DFT results

Ba1 O3 Sc1 (#221), Bi-for-Sc substitution (Bi_Sc), sublattice concentration 1/8 by r²SCAN -> substitution energy E_sub 3.67 eV
Pt4 Sc1 Sr2 Zn3 (#21), Cu-for-Zn substitution (Cu_Zn) (5-fold site), sublattice concentration 1/9 by r²SCAN -> substitution energy E_sub 0.74 eV
Li2 Mo2 O10 U1 (#2), F-for-O substitution (F_O) (site 4 of 5), dopant: F, 10% by r2SCAN50 -> calculated energy separation between the highest filled and lowest empty states 4.644 eV, net μ_spin per cell 1 Bohr magnetons, maximum spin magnetic moment on a single atom 0.442 Bohr magnetons
RaF2 (Fm-3m), (311) surface, 9.5 Å film by mBEEF -> ionization potential 6.44 eV